Computed values

## Ta-Co-Ni-Al compound Ta8Co3NiAl12 [No. 166]
GGA-PBEsol results
mean density of states in a window of roughly ±0.4 eV centred on EF: 0.738 states/eV per atom

## Mg2HfZrN4 [P2/m]
rev-vdW-DF2 results
ΔEf: -1.61 eV/atom